DFT results

With r2SCAN + one-dimensional multiphonon theory with HSE06 coupling, we obtain for Zn_Si in Si-I (net spin 1 μB at charge -1 and 0 μB at charge -2) (remark: the carrier changes its orbital on the way; this level is far from its measurements; other routes probably dominate; such values missed their lab check badly, and real capture can be far faster) an electron trapping cross-section at 300 K, direct multiphonon mechanism, trap charge -1 before capture of 3.5e-19 cm². Calculations on gaseous AlH3(NCMe) (name: (acetonitrile)trihydridoaluminium) with B2GP-PLYP-D3(BJ)//ωB97X-D3(BJ) (remark: not checked against measurements) yield a vertical IP of 9.63 eV, an ionization energy (adiabatic) of 8.45 eV, an electron affinity E(optimized neutral) − E(optimized anion) of 0.43 eV and an E(neutral) − E(anion) at the anion's equilibrium geometry of 1.86 eV. Calculations on an O atom (bonded to 3 Ga; 3.65 Å from the defect) at interstitial H (charge +1; as a hydroxyl; nearest metals Zn at 2.4 Å, In at 2.6 Å, In at 2.9 Å, In at 3.1 Å and Ga at 3.2 Å) in low-density non-crystalline InGaZnO4 (mass density 5.24 g/cm³) with HSE06 on r2SCAN geometries (remark: such values missed their lab check; a learned potential made the glass) yield a ¹⁷O quadrupole coupling constant (C_Q) of 6.54 MHz. With PBE0-D3(BJ)/SMD//B3LYP-D4 with no outer waters, we obtain for the aqueous conversion of [Ti(C4H4O6)(OH)2(H2O)2] (distorted octahedral, singlet, ligand bound by 1 alcohol O and 1 carboxyl O, protonated at alcohol O and carboxyl O) to [Ti(C4H4O6)(OH)2(H2O)] (octahedral, singlet, ligand bound by 1 alcohol OH and 2 carboxyl O, protonated at alcohol O and coordinated alcohol O) (balanced by liquid water; ligand, in any protonation state: L-tartrate) (remark: not checked against measurements) a ΔG°(25 °C) of 8.7 kJ mol⁻¹. With optB88-vdW//rev-vdW-DF2, we obtain for the (331) surface of CoSi2 (space group Fm-3m) (outer planes as cut: Si/Co/Si/Si at depths of 0.0/0.3/0.6/1.2 Å) (remark: not checked against measurements) a work function of 5.07 eV. As measured, CoSi2 (Fm-3m) has a work function of 4.62 eV (polycrystal). Calculations on amorphous Al2O3 with one added Sb atom (charge +4, Fermi level at mid-gap, mean over cells' lowest sites) with HSE06 on r2SCAN geometries (remark: not checked against measurements; a learned potential made the glass; charge or spin leaves the guest in some cells; an electronic state is unsure) yield a solution energy (atomic Sb reference) of 2.86 eV. Calculations on CdTe (space group F-43m) (in tension along [100], other stresses relaxed) with DFT-r2SCAN (remark: past the first instability in r2SCAN) yield a [010] lateral strain at a longitudinal tensile strain of 32.5% of -9.1 %, a [010] lateral strain at a longitudinal tensile strain of 35% of -9.5 %, a [010] lateral strain at a longitudinal tensile strain of 37.5% of -9.8 %, a [010] lateral strain at a longitudinal tensile strain of 40% of -10.2 %, a [010] lateral strain at a longitudinal tensile strain of 42.5% of -11.0 % and a [010] lateral strain at a longitudinal tensile strain of 45% of -11.8 %. With PBEsol on r2SCAN geometries, we obtain for amorphous Al2O3 with one added Ge atom (charge +2, Fermi level at mid-gap, mean over cells' lowest sites) (remark: not checked against measurements; a learned potential made the glass; this method may prefer other sites) a formation energy with μ_Ge = E(bulk Ge) of 0.93 eV and a solution energy (atomic Ge reference) of -3.22 eV. Calculations on the reaction Sn* + CH3COOH(g) → Sn(CH3COO)* + H* (on O) at a top Sn atom (originally bonded to 5 O) on pristine rutile SnO2(110) (1.29 nm² cell) with r2SCAN+rVV10 (remark: not checked against measurements; sensitive to the slab's thickness) yield a ΔE_uptake of the ligand of -3.18 eV. With r2SCAN-D4/SMD//B3LYP-D4 with 12 explicit outer waters, we obtain for the aqueous equilibrium [BaCl(H2O)7]⁺ + H2O ⇌ [BaCl(OH)(H2O)7] + H⁺ (remark: the same calculation in ωB97M-V/SMD missed its lab check; the method's mean absolute error on like measurements is 2.6 log units; a structure keeps a stray imaginary mode; a species often fell apart among outer waters) a pKa (25 °C) of 12.3. Calculations on CH3N(C)CH3* → CH3N(C)CH2* + H* on Ru(0001) with r2SCAN+rVV10//rev-vdW-DF2 (remark: the same calculation in rev-vdW-DF2 missed its lab check) yield a transition-state energy relative to the adsorbed reactant of 0.83 eV. Calculations on an O atom (bonded to 3 In; 1.65 Å from the defect) at an O vacancy holding two H (charge +2; as one H on metal and a hydroxyl; the missing O was bonded to 2 In, 1 Ga and 1 Zn; nearest metals Ga at 1.9 Å, Zn at 2.4 Å, In at 2.7 Å, In at 3.0 Å and In at 3.7 Å) in amorphous indium gallium zinc oxide with an atomic ratio of In:Ga:Zn = 3:2:1 with LAK on r2SCAN geometries (remark: such values missed their lab check; a learned potential made the glass) yield a ¹⁷O quadrupole coupling constant (C_Q) of 2.90 MHz. With B3LYP-D4/C-PCM, we obtain for the aqueous oxidation of the Si-Si bond of Si(GeH3)2(OH)-SiH3 (a cluster model of SiGe) by HO2⁻ (3 further explicit waters, etchant at 1 mol/L, multistep oxidation) (remark: this method missed its lab check) a rise in G at 25 °C evaluated between the same two points as the ωB97M-V barrier of 50.2 kJ mol⁻¹. With one-shot HSE06 on r2SCAN+rVV10 orbitals and geometries, we obtain for C2/m β-Ga2O3 as a free-standing (001) film of 6 cation layers (indexed on a 12.2 × 3.0 × 5.8 Å cell, 2×1 cell, with 1 × (O replaced by 2 F) on each face per 37 Å² cell) (remark: not checked against measurements) a surface formation energy (mean of both faces, relative to the crystal and free HF and H2O at 0 K) of 0.69 J m-2, an energy relative to the bulk β (C2/m) phase and free HF and H2O at 0 K of 134.7 meV per cation, a total-energy change per oxygen atom of the bare film replaced by 2 F, with uptake of HF and release of H2O (exothermic if negative) of -1.748 eV and a shift in bulk-based ionization potential from the bare-slab value (averaged over both surfaces) of -1.09 eV. With DFT-r2SCAN, we obtain for interstitial N segregated to the (103)[010] STGB of C11b-structured WSi2 (most stable interstitial site, one solute atom per 1.00 nm²) (remark: not checked against measurements) an E_seg relative to a bulk WSi2 interstitial site (negative = bound) of -1.51 eV. With HSE06 ΔSCF, we obtain for a Si atom (bonded to 4 N at 1.72 to 1.88 Å; 2.3 Å from the defect's centre; 3.6 Å into the amorphous Si3N4 from the interface) at interstitial H (charge +1; 1.5 Å into the amorphous Si3N4 from the interface) in a stack of (001)Si/Si3N4 structure (remark: atoms' shifts narrowly missed their lab check; one small model of the interface; the frozen core made Si's shifts 12% too large in test molecules) a XPS binding-energy shift of Si 2p from the same atom's defect-free value of 1.08 eV.